PBEsol at r²SCAN's lattice run on diamond cubic Si (Fd-3m), vacancy of Si next to interstitial H, charge 0, Cs symmetry, local vibrational mode: the 2nd highest of 3, a bend or wag of H across its bond to Si finished: harmonic frequency calculated in the 64-atom host supercell with one k-point = 560 cm-1
r²SCAN+rVV10 run on NH₂-terminated α-cristobalite SiO₂(101) (4.9 NH₂/nm²), band of the antisymmetric N-H stretch of weakly hydrogen-bonded NH2 bonded to Si (one mode per cell) at the reacting site before the step N-H* + SiMe3(NMe2) → N-SiMe3* + HNMe2, 1.6 nm² per periodic cell (remark: such values missed their lab check in r2SCAN+rVV10; one of several forms of this termination) finished: ω_harm = 3609 cm-1, ν̃_harm with H replaced by ²H = 2655 cm-1